Calculated properties

Q: What does r²SCAN+rVV10 shifted to the HSE06 gap give for CaAgPuCl<sub>6</sub> (space group No. 163)?
A: The direct-transition absorption onset at α = 1 × 10⁴ cm⁻¹ is 4.93 eV, the computed onset energy in excess of the band gap E<sub>g</sub> is 1.43 eV, the direct-transition absorption onset at α = 10 × 10⁴ cm⁻¹ is 5.90 eV, the α at 589 nm (direct transitions only) is 0.00 per μm and the η<sub>max</sub> of an ideal 0.5 μm thick solar cell (direct transitions only) is 0.2 %.

Q: What does r²SCAN shifted to the HSE06 gap give for Sr3BiRhO6 (space group R-3c)?
A: The direct-transition absorption onset at α = 1 × 10⁴ cm⁻¹ is 3.12 eV, the computed onset energy in excess of the band gap E<sub>g</sub> is 0.08 eV, the direct-transition absorption onset at α = 10 × 10⁴ cm⁻¹ is 3.32 eV, the α at 589 nm (direct transitions only) is 0.00 per μm and the η<sub>max</sub> of an ideal 0.5 μm thick solar cell (direct transitions only) is 3.2 %.